{"compound": "VCrRh2", "space_group": "#123", "method": "r²SCAN", "unscreened Drude plasma energy [eV]": 4.28, "smallest principal value of unscreened ħω_p [eV]": 4.20, "ħω of the lowest plasmon [eV]": 11.19, "plasmonic quality factor −ε1/ε2 at 633 nm": 0.22, "solar energy absorption of an opaque layer [%]": 31, "visible transmittance T_vis at a film thickness of 10 nm [%]": 10}